a free-standing HfO2 slab (parent phase: monoclinic P21/c, orientation: (011), cation layers: 8) (5 H2O adsorbed on each surface per 37 Å² cell) was studied in r2SCAN on r2SCAN+rVV10 geometries (remark: the same calculation in r2SCAN+rVV10 missed its lab check), where its specific surface energy (mean of both faces, relative to the crystal and free H2O at 0 K) equals -0.79 J/m² and its binding energy per adsorbed H2O relative to the pristine film (negative for favorable binding) equals -1.184 eV.